Within r²SCAN0, Er8BeAl7O24 (P1, no. 1) is found to have a calculated density of 8.07 g/cm^3 and an energy above the lowest-energy combination of other phases of 64 meV atom⁻¹.